Simulation summary

When the (100) surface of Sr2TiSnO6 (I4/m) (11.3 Å film) is calculated with DFT (PBE), the surface energy is 0.96 J/m².

We ran DFT (PBEsol) on Ti3MoN2 (010) (#44) (slab thickness = 4.1 Å) and found that its surface energy is 2.05 J/m².